[r²SCAN+U] tetragonal F1 Mn1 O1 (P4₁2₁2): other spins edge below the valence band top = 0.64 eV, other spins edge above the conduction band bottom = 2.63 eV
[r²SCAN+U] tetragonal Ba1 Cs1 O4 U1 (I4mm): energy above hull = 33 meV/atom, density = 6.93 g/cm³